Computed values

| Crystal | Space group | Case | Theory | Remark | [ρ(B) − ρ(0)]/ρ(0) (orbital, B ⊥ J, mean of three axes, Bλ = 100 T nm) [%] | [ρ(B) − ρ(0)]/ρ(0) (orbital, B ⊥ J, mean of three axes, Bλ = 1000 T nm) [%] | Orbital Δρ/ρ (B ∥ I, three-axis average, Bℓ = 100 T nm) [%] | Orbital Δρ/ρ (B ∥ I, three-axis average, Bℓ = 1000 T nm) [%] |
|---|---|---|---|---|---|---|---|---|
| h-ZrRuP | P-62m | r2SCAN structure | r2SCAN + Boltzmann transport with a constant mean free path | not checked against measurements | 2.6 | 58 | 1.3 | 27 |